Formula & System & Method & Remark & Result \\
\hline
Mo-terminated SrMoO$_3$(001)–Cu(001) interface & - & r2SCAN+rVV10 & - & work of separation 1.71 J/m²; adhesion work (no more than twice the surface energy of the metal) 1.71 J/m²; contact angle θ 99 degrees; interfacial separation 2.28 Å \\
RhIn on InP(001) & - & r²SCAN & - & γ$_{int}$ 0.79 J/m² \\
PdCu on c-BN(001) & - & r²SCAN & - & γ$_{int}$ 4.60 J/m² \\
interstitial oxygen segregated at the NiGe(101)/Ge(111) interface & 1.79×10¹⁴/cm² & r²SCAN & another sort of site lies lower; the Fermi level reaches a band edge; an idealized interface; this method failed its lab check & ΔΦ$_{Bn}$ (doped − undoped) 0.07 eV \\
Au(100)/ML BiOI contact & - & r2SCAN+rVV10 & - & unrelaxed separation energy per unit area 0.478 J/m²; interfacial spacing 3.085 Å; work function Φ of the contact 5.206 eV; sheet-induced vacuum level shift -0.753 eV \\
C segregated on the Si site at the C49-TiSi$_2$(131)/Si(111) contact interface & 1.3×10¹⁴/cm² & r²SCAN & another sort of site lies lower; an idealized interface; this method failed its lab check & energy on the substitutional site in the interior of Si relative to the main interface site 0.51 eV; relative energy ΔE (Si site, Si atomic layer 6, main interface site = 0) 0.44 eV; dopant energy on the Si lattice site in the third Si atomic layer from the interface, relative to the primary interface site 0.19 eV; ΔE (substituting for Si in Si atomic layer 2, relative to the main interface site) 0.00 eV; energy of the substitutional solute in the first atomic layer on the Si side, relative to the primary interface site 0.08 eV; relative energy of the interface interstitial (main interface site as zero) -0.38 eV \\
C2/m Ni3Sn4(001) on Pm-3m YB6(110) & - & r2SCAN+rVV10 & - & work of separation 2.36 J/m²; shortest interfacial contact distance 2.01 Å; contact potential difference (CPD) -1.10 eV \\
AlSb/Al$_{0.125}$In$_{0.875}$As heterostructure on InAs(110) & - & HSE06+SOC & - & conduction-band edge of Al0.125In0.875As above that of AlSb -1.222 eV; valence-band edge of AlSb above that of Al0.125In0.875As 0.317 eV; calculated band gap E$_g$ of AlSb 1.362 eV; calculated band gap E$_g$ of Al0.125In0.875As 0.457 eV \\